PET-OMAD-S (machine-learned potential) run on LaIn3Si2 (P6/mmm) finished: lowest zone-centre optic mode frequency (negative when imaginary) = -36.76 cm-1
SevenNet-0 (machine-learned potential) run on LiAuS2 (C2/c) finished: lowest zone-centre optic mode frequency (negative when imaginary) = 62.56 cm-1
PET-MAD-S 1.6 (machine-learned potential) run on Na6CS (P-6m2) finished: lowest zone-centre optic mode frequency (negative when imaginary) = -115.5 cm-1
SevenNet-l3i5 (machine-learned potential) run on Mn3TlTe3 (P63/m) finished: lowest zone-centre optic mode frequency (negative when imaginary) = 18.09 cm-1
PET-MAD-S 1.6+D3(BJ) (machine-learned potential) run on marcasite-type RuSb2 (Pnnm), ε_biax = +2.4% in the (001) plane, all other strains zero finished: lowest zone-centre optic mode frequency (negative when imaginary) = 89.66 cm-1
r²SCAN run on Heusler VMn2Al (Fm-3m) (remark: doubtful) finished: lowest zone-centre optic mode frequency (negative when imaginary) = 191.8 cm-1
MACE-MPA-0 (machine-learned potential) run on alpha-Ga, -0.8% axial strain in the [010] direction finished: lowest zone-centre optic mode frequency (negative when imaginary) = 60.20 cm-1
SevenNet-0 (machine-learned potential) run on K2LiFeF6 (P-3m1) finished: lowest zone-centre optic mode frequency (negative when imaginary) = -27.09 cm-1
GGA-PBEsol run on Cd2ZnSeTe2 (P3m1) finished: lowest zone-centre optic mode frequency (negative when imaginary) = 19.63 cm-1
MACE-MPA-0 (machine-learned potential) run on L12 Ti3Al (Pm-3m) finished: lowest zone-centre optic mode frequency (negative when imaginary) = 203.3 cm-1
rVV10 run on WMo3O12 (Pm), biaxial ε_∥ = -2.4%, (001) plane finished: lowest zone-centre optic mode frequency (negative when imaginary) = 42.01 cm-1
GGA-PBE run on ZrSn3S8 (R-3m) finished: lowest zone-centre optic mode frequency (negative when imaginary) = -25.56 cm-1
PBE+D3(BJ) run on Bi2Te3 (R-3m), +0.8% biaxial strain in the (0001) plane finished: lowest zone-centre optic mode frequency (negative when imaginary) = 42.04 cm-1
DFT-LDA run on Zn2AsBr (R3m), [0001]–[1-100] shear strain: +2.25% finished: lowest zone-centre optic mode frequency (negative when imaginary) = 39.78 cm-1
DFT-LDA run on Tl2TeCl6 (Fm-3m), -2% axial strain in the [001] direction finished: lowest zone-centre optic mode frequency (negative when imaginary) = -48.36 cm-1
GGA-PBEsol run on LuTaO4 (P-4m2) finished: lowest zone-centre optic mode frequency (negative when imaginary) = -126.2 cm-1
rVV10 run on Sc2Ge2Te5 (P-3m1), ε_biax = -3% in the (0001) plane, all other strains zero finished: lowest zone-centre optic mode frequency (negative when imaginary) = 38.97 cm-1
r²SCAN run on Nb2C (P-3m1), +0.5% biaxial strain in the (0001) plane finished: lowest zone-centre optic mode frequency (negative when imaginary) = 153.0 cm-1
rigid-ion Morse (force field) run on Sr2ZrTiO6 (P4/mmm) finished: lowest zone-centre optic mode frequency (negative when imaginary) = -79.43 cm-1
GGA-PBEsol run on CaTaO3 (Pm-3m) finished: lowest zone-centre optic mode frequency (negative when imaginary) = -81.89 cm-1
PET-OMat-S (machine-learned potential) run on TiMoCr2 (Fm-3m) finished: lowest zone-centre optic mode frequency (negative when imaginary) = 217.6 cm-1
GGA-PBEsol run on WSSe, sheet, +2% biaxial strain in its plane finished: lowest zone-centre optic mode frequency (negative when imaginary) = 199.8 cm-1
PET-OMat-S (machine-learned potential) run on PbMg2N2 (P-3m1), on the lattice of CaMg2N2 finished: lowest zone-centre optic mode frequency (negative when imaginary) = 92.50 cm-1
SevenNet-l3i5+D3(BJ) (machine-learned potential) run on marcasite-type RuAs2 (Pnnm), +2% biaxial strain in the (001) plane finished: lowest zone-centre optic mode frequency (negative when imaginary) = 85.62 cm-1